crystal	space group	case	functional	remark	result
Na2I3BrF2	I4mm	-	GGA-PBEsol	-	incompressibility 17 GPa
Al2Rh4FeCd	P4/mmm	-	r2SCAN+SOC	-	net magnetization 0.6 Bohr magnetons per atom
AuAgBr5	C2/m	-	SevenNet-0 (machine-learned potential)	doubtful: the cells may differ in a second way, such as a distortion that only some of them made, so their differences needn't come from the stated change	mean atomic volume 36 Å^3/atom
PtNi3Co4	P2/m	-	SevenNet-l3i5 (machine-learned potential)	-	arithmetic mean of the Voigt and Reuss shear moduli 92.59 GPa; Hill Young's modulus E_H 244.9 GPa; ν_H 0.323; isotropic aggregate V_P 5.671 km/s; isotropic aggregate V_S 2.901 km/s; θ_D from the mean sound velocity 429.3 K
CdSbO2F	P21/m	-	DFT-LDA	-	hole effective mass (harmonic mean over directions) 0.814 m_0
Sn2MgSrSe4	Cmmm	-1.5% biaxial strain in the (100) plane	r2SCAN-L	-	optical reflectance for 589 nm light 48.77 %; index of refraction at 589 nm 3.760; extinction coefficient at 589 nm 2.588; index of refraction at 193 nm 1.550; extinction coefficient at 193 nm 1.833
IrTiO4	Pmmm	-	SevenNet-l3i5 (machine-learned potential)	-	formation energy from the elements -1.9 eV/atom
LaScAl2O6	Imm2	-1.6% biaxial strain in the (001) plane	r²SCAN	-	a 5.215 Å; unit cell dimension b 7.295 Å; c lattice constant 5.277 Å; mass per unit volume 5.521 g/cm3; mean nearest-neighbour (NN) spacing 1.946 Å; shortest center-to-vertex distance in the Sc coordination polyhedron 2.173 Å
Zr2TiS2Se4	P3m1	-	r2SCAN+rVV10	-	a 3.678 Å; c lattice constant 18.08 Å; mass per unit volume 4.783 g/cm3; mean nearest-neighbour (NN) spacing 2.592 Å
CdAu3	I4/mmm	on the lattice of Au3In	r²SCAN	-	mean nearest-neighbour (NN) spacing 2.953 Å; mean distance between the cadmium site and the 12 closest atoms 2.963 Å
ordered CuGaSeTe0.5S0.5	P1	-	GGA-PBEsol	-	calculated E_gap 0.3 eV
Mn2Mo3Pt2Ni3	P4/mmm	-	vdW-DF-cx	-	DOS within ~0.2 eV of E_F 0.900 states/eV per atom; spin polarization P close to the Fermi level -6.62 %; maximum site-projected spin moment 3.193 μ_B
HfZr2S2Se4	P3m1	+1.5% biaxial strain in the (0001) plane	r2SCAN+rVV10	-	a 3.792 Å; c lattice constant 18.13 Å; mass per unit volume 5.447 g/cm3; mean nearest-neighbour (NN) spacing 2.640 Å; shortest center-to-vertex distance in the Hf coordination polyhedron 2.563 Å; longest Hf bond length in the first coordination shell 2.688 Å
Ga2Al3BAs6	Cm	+2.4% biaxial strain in the (010) plane, other dimensions held	M08-SO	-	calculated lowest direct bandgap 3.279 eV
Au2Ag6Bi	Immm	+1.5% shear strain between [100] and [001]	r²SCAN	doubtful	DOS within ~0.2 eV of E_F 0.245 states/eV per atom
ordered In0.2Al0.8P0.4As0.6	I-4m2	-	HSE	without LO-TO splitting	ω_max(Γ) 448 cm⁻¹